{"formula": "HfIrCu intermetallic", "sg": "Cmcm, #63", "case": "-2.25% biaxial strain in the (010) plane", "xc": "SCAN+rVV10", "density of states within about 0.2 eV of the Fermi energy [states/eV per atom]": 0.510}
{"formula": "cadmium tantalum aluminum boride (Cd2TaAlB8)", "sg": "P6/mmm, #191", "xc": "rev-vdW-DF2", "E_form [eV per atom]": 0.01}
{"formula": "CSi3", "sg": "P-6m2, #187", "case": "+2.25% biaxial strain in the (0001) plane", "xc": "SCAN+rVV10", "V/N [A^3/atom]": 15.3}
{"formula": "tetrapalladium sulfide", "sg": "P-42_1c, #114", "case": "+2% uniaxial strain along [110], other dimensions held", "xc": "DFT (r2SCAN)", "density of states within about 0.2 eV of the Fermi energy [states/eV per atom]": 0.519, "elastic strain energy [meV per atom]": 3.859, "longitudinal stress in uniaxial tension (+) or compression (−) [GPa]": 3.969}
{"formula": "CaNaSCl", "sg": "R3m", "xc": "rVV10", "calculated direct gap E_g,dir [eV]": 2.953}
{"formula": "TiPtS2Se2", "sg": "P-3m1, #164", "xc": "BEEF-vdW", "remark": "doubtful: it relaxed to a cell whose proportions differ from the given one's by over 8%", "lowest zone-center optical phonon frequency (negative if imaginary) [cm⁻¹]": 14.17}
{"formula": "ordered Ta0.5Nb0.5As0.25P0.75", "sg": "Pmm2, #25", "xc": "DFT (PBEsol)", "density of states within about 0.2 eV of the Fermi energy [states/eV per atom]": 0.110, "G_Hill [GPa]": 115.5, "Young's modulus (Voigt–Reuss–Hill average) [GPa]": 291.6, "Hill-averaged Poisson ratio": 0.262, "polycrystalline longitudinal sound velocity [km/s]": 6.190, "polycrystalline transverse sound velocity [km/s]": 3.515}
{"formula": "barium zinc indium germanide (BaZnIn2Ge)", "sg": "Imm2, #44", "xc": "hybrid DFT (HSE06)", "density of states within about 0.2 eV of the Fermi energy [states/eV per atom]": 0.203}